## monoclinic NbWMoSe6 (Cm, monoclinic), -1% biaxial strain in the (010) plane
HSE06+D3(BJ) results
calculated band gap: 0.00 eV

## LaCuPb (P63mc), -0.75% biaxial strain in the (10-10) plane
HSE06 results
calculated band gap: 0.00 eV

## La2AlO2 (I4/mmm)
HSE06 results
calculated band gap: 0.00 eV

## trigonal MgLaNi2Ga2 (P-3m1, trigonal)
vdW-DF3-opt2 results
calculated band gap: 0.00 eV

## ZrSe (P-62m)
HSE06 results
calculated band gap: 0.00 eV

## CrS2 (P-3m1)
r2SCAN results
calculated band gap: 0.00 eV

## hexagonal Ba3RhC3N3 (P63/m, hexagonal), at 4 GPa
HSE06 results
calculated band gap: 1.02 eV

## rhombohedral CaMgO4 (R-3, rhombohedral), P-1 order with 50% unlike pairs
N12-SX results
calculated band gap: 5.74 eV

## rhombohedral Be3ZnTe3S (R3m, rhombohedral), Cm order with 50% unlike pairs
HSE06 results
calculated band gap: 2.58 eV

## orthorhombic Fe3Pd (Pmmn, orthorhombic)
HSEsol results
calculated band gap: 0.00 eV

## rhombohedral Ta2Fe3Ni (R-3m, rhombohedral), spins parallel
r²SCAN+SOC results
calculated band gap: 0.00 eV

## monoclinic SrCaPd2Al4Si2 (C2, monoclinic)
HSE06 results
calculated band gap: 0.00 eV

## AsS (C2/c), at 3 GPa
GW (G0W0@r²SCAN) results
calculated band gap: 1.71 eV
experiment: AsS (realgar, P21/c) at ambient pressure: band gap = 2.5 eV

## orthorhombic LiHTe (Pmc21, orthorhombic), +2.25% biaxial strain in the (100) plane
BLYP results
calculated band gap: 1.92 eV

## NaBeP (P63/mmc)
HSE06 results
calculated band gap: 2.20 eV

## rhombohedral Na3AuS2 (R32, rhombohedral), on the lattice of Ag3AuS2
SG4 results
calculated band gap: 2.51 eV

## orthorhombic BaIr2Tl5 (Immm, orthorhombic), at 3 GPa
vdW-DF2 results
calculated band gap: 0.00 eV

## orthorhombic Ni2Cu3 (Immm, orthorhombic), +2% biaxial strain in the (100) plane
HISS results
calculated band gap: 0.00 eV

## chalcopyrite ZnSnAs2 (I-42d), +2.4% uniaxial strain along [110]
MVS results
calculated band gap: 1.35 eV
experiment: unstrained ZnSnAs2 (chalcopyrite, I-42d): band gap = 0.73 eV (at Γ)

## hexagonal Ga4SiC4 (P63mc, hexagonal), +1.5% biaxial strain in the (0001) plane, other dimensions held
HSE06 results
calculated band gap: 1.65 eV

## trigonal HfMn3Li8 (P3m1, trigonal)
PBEsol results
remark: not the ground state
calculated band gap: 0.00 eV

## orthorhombic Rb2PbTe2 (Ibam, orthorhombic)
PBEsol results
calculated band gap: 1.40 eV

## orthorhombic indium orthotantalate (Cmc21, orthorhombic)
LDA results
calculated band gap: 2.19 eV

## monoclinic CH4N2Se (P21/c, monoclinic), on the lattice of CH4N2S
HSE06+D3 results
calculated band gap: 4.85 eV